{"compound": "monoclinic HfO2", "space_group": "P21/c", "system": "C on O's site next to W on Hf's site, charge -2, at a 4-fold site of O, C1 symmetry, atom: the defect's C, with 1 W and 3 Hf as neighbours", "method": "DFT-r2SCAN", "single-atom (Einstein) wavenumber (stiffest axis, with all other atoms held) [cm-1]": 818, "single-atom (Einstein) wavenumber (middle axis, with all other atoms held) [cm-1]": 634, "single-atom (Einstein) wavenumber (softest axis, with all other atoms held) [cm-1]": 578}
{"compound": "reaction Ir(EtCp)* → Ir* + (EtCp)* on Ir(111)", "method": "optB88-vdW//rev-vdW-DF2", "remark": "this method puts whole depositions too far uphill", "reaction energy (each species adsorbed separately) [eV]": 0.77}
{"compound": "gas-phase dissociative electron attachment e⁻ + HfCp(OMe)2 → Hf(OMe)2⁻ + Cp", "method": "r2SCAN-D4//ωB97X-D3(BJ)", "remark": "not checked against measurements", "thermochemical threshold energy at 0 K [eV]": 4.02}
{"compound": "polar orthorhombic (Pca21) ZrO2 with Be on 3.12% of the cation sites and compensating vacancies on 1.56% of the O sites", "system": "all stresses relaxed to zero, one SQS model Zr31BeO63, homogeneous (not domain-wall) switching with polar and spacer layers swapped", "method": "r2SCAN+rVV10", "volume per cation site (at the transition state) [Å³]": 33.94, "calculated band gap (at the transition state) [eV]": 4.39}
{"compound": "amorphous GaZnO_x (Ga/Zn = 5/1)", "system": "O atom (bonded to 2 Ga and 1 Zn; to 1 Ga and 2 Zn without the defect; 3.75 Å from the defect) at interstitial H (charge +1; as a hydroxyl; nearest metals Ga at 2.4 Å, Ga at 2.6 Å, Ga at 2.6 Å, Ga at 2.8 Å and Ga at 3.4 Å)", "method": "DFT-r2SCAN", "remark": "such values missed their lab check; a learned potential made the glass; includes a lasting rearrangement of the glass", "quadrupole coupling C_Q of ¹⁷O [MHz]": 3.49, "field-gradient asymmetry η": 0.19}
{"compound": "4H-SiC(0001), with one H on each top Si atom", "system": "reaction Si-H* + HfCl4 → Si-HfCl3* + HCl (ligand exchange on a hydrogen-ended surface), 0.98 nm² simulation cell", "method": "transition-state theory on rev-vdW-DF2//r2SCAN+rVV10", "remark": "not checked against measurements; on the hexagonally stacked one of this polytype's two terraces", "log10 of the rate of crossing the barrier in s⁻¹ (from the gas at 1 Torr, per free site, 100 °C)": -31.9, "log10 of the rate of crossing the barrier in s⁻¹ (from the gas at 1 Torr, per free site, 200 °C)": -24.9, "log10 of the rate of crossing the barrier in s⁻¹ (from the gas at 1 Torr, per free site, 300 °C)": -20.3, "log10 of the rate of crossing the barrier in s⁻¹ (from the gas at 1 Torr, per free site, 400 °C)": -17.1, "log10 of the rate constant of crossing the barrier in s⁻¹ (from the adsorbed state, 100 °C)": -23.9, "log10 of the rate constant of crossing the barrier in s⁻¹ (from the adsorbed state, 200 °C)": -16.2}
{"compound": "MoSi2", "system": "step along [1-11] on the (110) surface, C11b structure, unreconstructed, one layer high, from the vicinal (3 2 -1) surface with terraces 9.8 Å wide, lowest-energy edge termination in PBEsol at midway chemical potentials, whose least coordinated atom is Si with 5 neighbours, stoichiometric, for the Mo atom with 8 neighbours within 3.13 Å", "method": "DFT-PBEsol", "outward displacement from the bulk site (normal to the vicinal surface) [Å]": -0.11, "mean change in its bond lengths from the bulk [%]": -1.3, "centre of its occupied d states (relative to the Fermi level) [eV]": -2.41}
{"compound": "free-standing ZrO2 slab (parent phase: polar orthorhombic Pca21, orientation: (101), cation layers: 8)", "system": "polar along c, peroxide formed by adding 3 O to each face of the 37 Å² cell", "method": "PBEsol on r2SCAN+rVV10 geometries", "remark": "not checked against measurements; includes the effect of the field from its faces' net charge", "excess energy per surface area (mean of both faces, relative to the crystal and free O2 at 0 K) [J/m²]": 1.945, "energy relative to the bulk monoclinic (P21/c) phase and free O2 at 0 K [meV per cation]": 615.1, "energy change from the bare film (per O added as a peroxide, taking up O2, negative if favorable) [eV]": 0.125}
{"compound": "the gas-phase reaction Pt(CH3)3Cp → Pt(CH3)3 + Cp", "method": "a collision-limit estimate on r2SCAN-D4//PBE0-D3(BJ) with Lindemann falloff", "remark": "not checked against measurements", "log10 of an upper bound on the rate constant in s⁻¹ (300 °C, in 100 Pa of N2)": -5.1}
{"compound": "gas-phase electron-impact dissociative ionization e + RhF2Cl → RhFCl⁺ + F + 2e", "method": "PBE0-D3(BJ)//ωB97X-D3(BJ)", "remark": "not checked against measurements; a ground state's spin is unsure", "thermochemical threshold energy at 0 K [eV]": 13.31}
{"compound": "tungsten", "space_group": "Im-3m", "system": "exchange of a solute Zr atom with a neighboring W vacancy, hop length 2.74 Å, hop vector (0.5, 0.5, 0.5) in units of the lattice vectors a, b, c", "method": "RPBE", "remark": "not checked against measurements", "energy barrier [eV]": 0.98}
{"compound": "reaction OsF2(g) + e⁻ → OsF⁻(g) + F(g)", "method": "r2SCAN-D4//ωB97X-D3(BJ)", "remark": "not checked against measurements", "thermochemical threshold energy at 0 K [eV]": 3.64}
{"compound": "the gas-phase reaction Si(CH3)2(N(CH3)2)2 + cyclo[OSiH2OSiH2] → Si(CH3)2(N(CH3)2)(OSiH2OSiH2N(CH3)2)", "system": "second reactant: a molecular model of a siloxane ring of two Si; surface modeled: silica", "method": "transition-state theory with Eckart tunneling on ωB97M-V//ωB97X-D3(BJ)", "remark": "not checked against measurements; overstated, as the saddle lies below the reactants", "log10 of the reaction probability per collision (100 °C, high-pressure limit)": -8.3, "log10 of the reaction probability per collision (200 °C, high-pressure limit)": -8.0, "log10 of the reaction probability per collision (300 °C, high-pressure limit)": -7.8, "log10 of the reaction probability per collision (400 °C, high-pressure limit)": -7.6}
{"compound": "β-Ga2O3 (C2/m) with Mo on 4.17% of the Ga sites (1.6×10²¹ cm⁻³)", "system": "periodic array of neutral dopants, site beside 6 O, at the undoped r2SCAN lattice, no spin-orbit coupling", "method": "DFT-r2SCAN", "remark": "not checked against measurements", "band velocity relative to the undoped band's (corrected for the array's band folding, conduction band, at the level that one electron per dopant would reach)": 0.98, "spectral weight kept by the unfolded band (conduction band, at the level that one electron per dopant would reach) [%]": 97, "share of the band on Mo (conduction band, at the level that one electron per dopant would reach) [%]": 0.7, "share of the band on the replaced atom before doping (conduction band, at the level that one electron per dopant would reach) [%]": 2.0}
{"compound": "oxygen vacancy (V_O) in amorphous indium gallium zinc oxide with In:Ga:Zn = 2:1:1", "system": "171-atom supercell, sample 1, E_F at the CBM, referenced to ½O2", "method": "DD-PBE0", "remark": "a learned potential made the glass; not checked against measurements; corrected for the glass's own relaxation", "formation energy at the most stable site (charge +2) [eV]": 2.87}
{"compound": "silicon nitride", "space_group": "P63/m", "system": "isostructural with β-Si3N4, [2-1-10] tensile strain under uniaxial stress conditions", "method": "DFT-r2SCAN", "remark": "on a k-mesh that may miss the band edges", "calculated band gap (at 0% tensile strain) [eV]": 4.99, "calculated band gap (at 1% tensile strain) [eV]": 5.04, "calculated band gap (at 2.5% tensile strain) [eV]": 5.10, "calculated band gap (at 5% tensile strain) [eV]": 4.83, "calculated band gap (at 7.5% tensile strain) [eV]": 4.44, "calculated band gap (at 10% tensile strain) [eV]": 3.99}
{"compound": "reaction dmbd* → CH3C(CH2)C(CH2)CH2* + H* on Ru/Si-terminated CsCl-type RuSi(110)", "system": "dmbd: 2,3-dimethylbutadiene", "method": "RPBE//rev-vdW-DF2", "remark": "not checked against measurements", "reaction energy (each species adsorbed separately) [eV]": 0.74}
{"compound": "bare Ru(0001) slab", "system": "reaction SiH3(NiPr2) → SiH2(NiPr2)* + H* (SiH3(NiPr2) = (diisopropylamino)silane) at a full inhibitor layer of butanethiol (bound by BuSH → C4H9S* + ½ H2; 5.7 per nm²), 1.57 nm² periodic slab model", "method": "r2SCAN+rVV10", "remark": "not checked against measurements; from a constrained structure, not a true saddle", "transition-state energy (relative to the separated reactants) [eV]": 4.46, "activation barrier (from the adsorbed state) [eV]": 4.87}
{"compound": "gas-phase reaction Li(iPrCp) → Li + iPrCp", "method": "ωB97M-V//PBE0-D3(BJ)", "remark": "not checked against measurements", "bond dissociation enthalpy at 298 K [kJ/mol]": 350.3, "Gibbs energy of reaction at 298 K and 1 bar [kJ/mol]": 310, "Gibbs energy of reaction at 500 K and 1 bar [kJ/mol]": 282, "Gibbs energy of reaction at 700 K and 1 bar [kJ/mol]": 254}
{"compound": "the aqueous conversion of [Fe(H2PO2)(H2O)5]²⁺ (octahedral, sextet, ligand bound by 1 O) to [Fe(H2PO2)(H2O)6]²⁺ (pentagonal bipyramidal, sextet, ligand bound by 1 O)", "system": "balanced by liquid water; ligand, in any protonation state: hypophosphite", "method": "r2SCAN-D4/SMD//B3LYP-D4 with no outer waters", "remark": "not checked against measurements", "standard Gibbs energy change at 25 °C [kJ/mol]": 30.9}
{"compound": "a free-standing (-111) film of 6 cation layers cut from monoclinic (P21/c) ZrO2", "system": "bare, doped with 1 La for Zr and 1 interstitial H per 44 Å² cell, dopants in the outermost cation layer", "method": "LDA on r2SCAN+rVV10 geometries", "remark": "not checked against measurements", "solution energy (taking up hexagonal La2O3 and H2O and giving off monoclinic ZrO2) [eV per La]": -1.959, "change on doping in the vacuum-level step (face near the dopants minus far face) [eV]": -1.17}
{"compound": "copper dialuminide", "space_group": "I4/mcm", "system": "Al monovacancy", "method": "r2SCAN + dilute-defect thermodynamics with r2SCAN vibrations", "remark": "this method missed its lab check on diffusion in compounds", "log10 of the equilibrium concentration per lattice site at 400 °C (stoichiometric crystal)": -8.5, "log10 of the equilibrium concentration per lattice site at 400 °C (0.2 at.% excess Al)": -9.2, "log10 of the equilibrium concentration per lattice site at 400 °C (0.2 at.% excess Cu)": -7.9}
{"compound": "Ge_Ti in Al3Ti(110) (Al-terminated, site depth 4.0 Å)", "system": "Ge does not stay on-site when relaxed", "method": "rev-vdW-DF2", "height of Ge above the clean surface's top atoms [Å]": -2.63, "displacement of Ge from the lattice site [Å]": 1.40, "distance from Ge to the nearest Al [Å]": 2.58, "distance from Ge to the nearest Ti [Å]": 2.99, "Bader charge of Ge [e]": -1.38, "largest displacement of a host atom [Å]": 1.06}
{"compound": "O vacancy close to the Si(001)/Si4O5N2 interface", "system": "0.8 Å into the amorphous Si4O5N2 from interface 1, total charge +1, reaction: among the atoms of Si-H-Si, a step that breaks Si-H and forms N-H", "method": "DFT-HSE06", "remark": "one path at one site in one model; not checked against measurements", "reaction energy (final less initial state) [eV]": 1.37}
{"compound": "N2* on Mo(111)", "method": "r2SCAN+rVV10//rev-vdW-DF2", "remark": "the same calculation in rev-vdW-DF2 missed its lab check", "adsorption energy (negative if bound) [eV]": -1.54, "formation energy (against NH3(g) and H2(g)) [eV]": 0.44}
{"compound": "Cl⁺ elimination from TaClBr2⁺ in vacuum to yield TaBr2", "method": "ωB97M-V//ωB97X-D3(BJ)", "remark": "not checked against measurements; a ground state's spin is unsure", "dissociation energy at 0 K [eV]": 10.39}
{"compound": "intermetallic NbAu2", "space_group": "P6/mmm", "method": "DFT-HSE06", "remark": "not checked against measurements; the lattice has imaginary phonons at 295 K in one or more functionals", "product ρλ of resistivity and mean free path (constant mean free path, along a) [×10⁻¹⁶ Ω m²]": 36.0, "product ρλ of resistivity and mean free path (constant mean free path, along c) [×10⁻¹⁶ Ω m²]": 9.42, "product ρλ of resistivity and mean free path (constant mean free path, averaged over directions) [×10⁻¹⁶ Ω m²]": 18.6}
{"compound": "carbon-for-sulfur substitution paired with a neighbouring sulfur vacancy within the same sulfur sublayer of free-standing 1L 2H-MoS2", "method": "DFT-HSE06", "remark": "not checked against measurements", "formation energy when neutral (from graphite and α-S) [eV]": 6.96}
{"compound": "reaction ZrF2(OH)(g) + e⁻ → ZrF(OH)⁻(g) + F(g)", "method": "CCSD(T)//ωB97X-D3(BJ)", "remark": "not checked against measurements", "thermochemical threshold energy at 0 K [eV]": 6.04}
{"compound": "HfCp(NMe2)3 adsorbed on bare Ti(0001)", "system": "molecular adsorption, coverage 0.84 nm⁻²", "method": "r2SCAN+rVV10", "remark": "the slab's magnetism is unchecked; the slab's magnetism is probably much exaggerated; at best metastable, as a reacted form is lower in r2SCAN+rVV10", "shortest bond from adsorbate C to surface Ti [Å]": 2.08, "largest change in Hf-C bond length on adsorption [Å]": 0.158, "largest change in C-C bond length on adsorption [Å]": 0.137, "largest change in C-H bond length on adsorption [Å]": 0.024}
{"compound": "amorphous mixed oxide of indium, gallium and zinc in the atomic proportions 4:2:3", "system": "O atom (bonded to 1 In, 1 Ga and 2 Zn; 3.18 Å from the defect) at interstitial H (charge +1; as a hydroxyl; nearest metals Zn at 2.4 Å, Zn at 2.5 Å, Ga at 2.6 Å, In at 2.7 Å and In at 2.8 Å)", "method": "LAK on r2SCAN geometries", "remark": "such values missed their lab check; a learned potential made the glass", "quadrupole coupling C_Q of ¹⁷O [MHz]": -2.77}
{"compound": "InGaZnO4 in the amorphous state", "system": "Zn atom (neighbours O at 1.97, 1.99, 2.06 and 2.19 Å; H at 1.68 Å; nearest metal Zn at 2.75 Å; 1.68 Å from the defect) at interstitial H (charge -1; as H on metal; nearest metals Zn at 1.7 Å, Zn at 1.8 Å, In at 2.2 Å, Zn at 2.5 Å and In at 3.2 Å)", "method": "LAK on r2SCAN geometries", "remark": "such values missed their lab check; a learned potential made the glass; usually not the lowest form at this charge", "quadrupole coupling C_Q of ⁶⁷Zn [MHz]": 22.9, "field-gradient asymmetry η": 0.26}